When a sheet of VSnS4 (on the lattice of VSnSe4) is calculated with vdW-DF-cx (remark: doubtful), the magnetic moment is 0.13 Bohr magnetons per atom.

We ran DFT (LDA) on TaRuC2 [P4/mmm] and found that its magnetic moment is 0.00 Bohr magnetons per atom.

We ran DFT (r2SCAN) on a sheet of VWSe4 and found that its magnetic moment is 0.16 Bohr magnetons per atom.

We ran DFT-PBE on Pt2 Se4 Te2 V1 [P3̄m1] (-2% biaxial strain in the (0001) plane) and found that its magnetic moment is 0.16 Bohr magnetons per atom.